DFT results

| Crystal | System | Theory | Remark | Interlayer gap Δz between the interfacial atomic planes [Å] | Potential step ΔV (upper minus lower vacuum) [mV] | Rigid-layer shear (C) mode frequency [cm⁻¹] | Rigid-layer breathing mode frequency [cm⁻¹] | Transferred electron density Δn (bottom layer → top layer) [×10¹² cm⁻²] |
|---|---|---|---|---|---|---|---|---|
| AbC AcB structure of the antiparallel (AP) bilayer with MgBr2 above SnSe2 | stacking listed bottom to top, anions in uppercase, layers strained to a common in-plane lattice constant | r²SCAN+rVV10 | not checked against measurements | 3.290 | 117.2 | 13.9 | 28.2 | -3.11 |